With r2SCAN+rVV10, we obtain for AsH3 adsorbed on bare θ-TaN(0001), ending in Ta (coverage 1.12 per nm², reacted: split into AsH (on Ta) and 2 × H (on Ta), 2 As-H bonds opened) (remark: this method missed its lab check; the surface is metastable, as it has a lower form) a reactive adsorption energy from the gas (negative if exothermic) of -5.97 eV.

Calculations on MgCp2 adsorbed on bare amorphous InGaZnO4 (coverage 0.86 per nm², reacted: split into MgC5H5 (on O and Zn) and C5H5 (on In), 5 Mg-C bonds opened) with rev-vdW-DF2//r2SCAN+rVV10 (remark: not checked against measurements; one small patch, and a learned potential made the glass; other products may be lower) yield a reactive adsorption energy from the gas (negative if exothermic) of -2.97 eV.

Calculations on SiH(NMe2)3 adsorbed on hydroxylated anatase TiO2(001), with 4.7 terminal OH per nm² (coverage 0.78 per nm², reacted: its Si on 1 O, rearranged, and in the adsorbate 1 Si-H bond opened and 1 N-H bond formed, and in the surface 1 O-H bond opened and 1 O-H bond formed) with RPBE-D3//r2SCAN+rVV10 (remark: not checked against measurements; electrons probably enter the slab's conduction band, so it's sensitive to the cell and method; the real surface's reconstruction is left out; other products may be lower) yield a reactive adsorption energy from the gas (negative if exothermic) of -1.31 eV.

Calculations on SiMe2Cl2 adsorbed on hydroxylated monoclinic HfO2(-111), with 2.3 terminal OH and 2.3 bridging OH per nm² (coverage 0.76 per nm², reacted: split into SiC2H6Cl (on Hf and O) and Cl (on Hf), 1 Si-Cl bond opened) with ωB97M-V//r2SCAN+rVV10 (remark: not checked against measurements; other products may be lower) yield a reactive adsorption energy from the gas (negative if exothermic) of -2.35 eV.